* beta-Si3N4 [P63/m], interstitial As: DD-RSH-CAM nearest-neighbour distance d_NN of As (neighbour: N), charge +3 2.35 Å, nearest-neighbour distance d_NN of As (neighbour: N), charge +2 2.44 Å, nearest-neighbour distance d_NN of As (neighbour: N), charge +1 2.49 Å, nearest-neighbour distance d_NN of As (neighbour: N), charge 0 2.12 Å, nearest-neighbour distance d_NN of As (neighbour: N), charge -1 2.12 Å, nearest-neighbour distance d_NN of As (neighbour: Si), charge -3 2.33 Å